First-principles data

We ran HSE06 ΔSCF on r2SCAN+rVV10 geometries on a surface O atom (bonded to Si, and to Ru of the adsorbate; 0.4 Å below the adsorbate-free surface's top heavy atom) beside the adsorbed product of the step O-Ru(EtCp)* + H2O + H2O → O-Ru(OH)* + EtCpH + H2O (earlier: Ru(EtCp)(dmpd) binds at O-H and loses dmpd as Hdmpd; dmpd = 2,4-dimethylpentadienyl) on (101)-oriented α-cristobalite SiO$_{2}$ with a single-silanol surface concentration of 4.9 × 10¹⁴ cm⁻² (coverage 0.61 × 10¹⁴ cm⁻²) (remark: its lab check passed, but had no case like this; the product may have lower forms) and found that its core-level O 1s binding energy (from the vacuum level of the adsorbate-free surface, calibrated to one measured line) is 536.91 eV and its core-level O 1s binding-energy shift (relative to the substrate's own line) is -1.04 eV. When an O atom (bonded to H and C; donating an H bond to O) of intact adsorbed HCOOH on hydroxylated monoclinic HfO$_{2}$ (001) facet with 7.6 μ-OH groups per nm² (coverage 0.95 × 10¹⁴ cm⁻²) is calculated with r2SCAN ΔSCF on r2SCAN+rVV10 geometries (remark: its lab check passed, but had no case like this; at best metastable, as a reacted form is lower), the core-level O 1s binding energy (from the vacuum level of the adsorbate-free surface, calibrated to one measured line) is 539.14 eV, the core-level O 1s binding-energy shift (relative to the substrate's own line) is 3.83 eV, the initial-state part of the O 1s shift (relative to the substrate's own line) is 2.13 eV and the final-state (screening) part of the O 1s shift (relative to the substrate's own line) is 1.70 eV. When a surface O atom (bonded to H and 2 Ti; level with the adsorbate-free surface's top heavy atom) beside reacted acetic acid (split into C2H3O2 (on Ti) and H (on O)) on bare rutile TiO2(110) (coverage 0.87 per nm²) is calculated with PBEsol ΔSCF on r2SCAN+rVV10 geometries (remark: other products may be lower), the core-level O 1s binding energy (from the vacuum level of the adsorbate-free surface, calibrated to one measured line) is 537.27 eV and the core-level O 1s binding-energy shift (relative to the substrate's own line) is 1.16 eV. When a surface O atom (bonded to 2 H and Al; donating an H bond to O; 0.2 Å below the adsorbate-free surface's top heavy atom) beside intact adsorbed HfCl4 on hydroxylated α-Al2O3(0001), with 5.1 terminal OH and 5.1 bridging OH per nm² (coverage 0.73 per nm²) is calculated with HSE06 ΔSCF on r2SCAN+rVV10 geometries (remark: its lab check passed, but had no case like this; a bond of the surface opens), the core-level O 1s binding energy (from the vacuum level of the adsorbate-free surface, calibrated to one measured line) is 539.70 eV and the core-level O 1s binding-energy shift (relative to the substrate's own line) is 3.21 eV. We ran r2SCAN ΔSCF on r2SCAN+rVV10 geometries on a surface O atom (bonded to 3 Zr, and to Si of the adsorbate; 1.1 Å below the adsorbate-free surface's top heavy atom) beside intact adsorbed SiH4 on hydroxylated monoclinic ZrO$_{2}$ ($\bar{1}$11) facet with 4.5 μ-OH groups per nm² (coverage 0.75 × 10¹⁴ cm⁻²) (remark: its lab check passed, but had no case like this; a bond of the surface opens) and found that its core-level O 1s binding energy (from the vacuum level of the adsorbate-free surface, calibrated to one measured line) is 534.94 eV, its core-level O 1s binding-energy shift (relative to the substrate's own line) is 0.28 eV, its initial-state part of the O 1s shift (relative to the substrate's own line) is 0.01 eV and its final-state (screening) part of the O 1s shift (relative to the substrate's own line) is 0.27 eV.